| Compound | Space group | System | Theory | Remark | Result | measured |
|---|---|---|---|---|---|---|
| SnGe5 | P21 | neutral Ge interstitial, 24-atom cell, Sn-rich | TPSS | doubtful: it includes the strain energy of another functional's geometry | E_form 1.74 eV | - |
| Bi1 K1 S1 Se1 | R3m, No. 160 | - | HSE12s | - | calculated bandgap 1.88 eV | - |
| MnGaGe | I4/mmm | - | PBEsol | - | N(E) within ~0.2 eV of E_F 0.602 states/eV per atom; spin polarisation near the Fermi level -55.36 %; highest spin magnetic moment among all atomic sites 1.754 μ_B | MnGaGe (Cu2Sb type, P4/nmm): ordered moment = 1.66 μB (for Mn, M(I) site) |
| CuAl2-type Ta2Ni | - | substitutional vanadium impurity at the Ni site, site fraction 1/8 | r2SCAN | - | energy of substitution 1.52 eV | - |
| In3Al5PAs7 | R3m | neutral Al vacancy (site 5 of 5), 48-atom cell, from the pure elements | MACE-MPA-0 (machine-learned potential) | - | E_form 3.51 eV | - |
| Al3 Sc2 Zn1 | P6_3/mmc, No. 194 | - | r2SCAN+rVV10 | - | N(E) within ~0.4 eV of E_F 0.641 states/eV per atom | - |
| V5MnRu6 | Cmmm | (010) surface, 6.3 Å film | PBEsol | not the ground state | total magnetic moment per atom 0.24 μB/atom | - |
| As4 Ga4 In1 Sb1 | Imm2, No. 44 | substitutional Te impurity at the Sb site, site fraction 1/5 | HSE06 | - | calculated maximum gap around the Fermi energy 0.575 eV; calculated HOMO-LUMO gap 0.000 eV | - |
| manganese disilicide (MnSi2) | - | thin film exposing the (001) face, approx. thickness 15 Å, Au instead of the outermost Si | r2SCAN | doubtful | workfunction 4.70 eV | - |
| Al1 La6 Y1 | P4/mmm, No. 123 | neutral vacancy on the La sublattice (next to 8 La and 4 Y), 32-atom host supercell, chemical potentials taken from the elemental phases | PBEsol | - | E_form 1.73 eV | - |
| Al1 Au1 Ni1 Zr1(10-10) slab | P-3m1, No. 164 | 14.7-Å-thick slab | r2SCAN | - | workfunction 3.81 eV | - |
| Ga3 In1 Se2 Te2 | Cm, No. 8 | 2D slab, layer number N = 1 | r2SCAN+D3(BJ) | doubtful | electron affinity χ 4.29 eV | - |
| Li1 O6 Pb2 Tl1 | R3, No. 146 | substitutional Sc impurity at the Pb site (site 2 of 2), site fraction 1/8 | r2SCAN+rVV10 | - | net spin magnetic moment per cell 1 μ_B; highest spin magnetic moment among all atomic sites 0.176 μ_B | - |
| Cl2 I1 Rb1 Sn1(001) slab | P2_1/m, No. 11 | 8.2-Å-thick slab | r2SCAN | doubtful: the cell's symmetry or starting geometry may have kept it from a lower structure | IP 5.46 eV | - |
| FrK2As | Fm-3m | (110) surface, 11.7 Å film | PBEsol | - | calculated bandgap 0.00 eV | - |
| CuGe2P3 | Cc | - | PBEsol+D3(BJ) | doubtful: it includes the strain energy of another functional's geometry | formation energy per atom -0.07 eV per atom | - |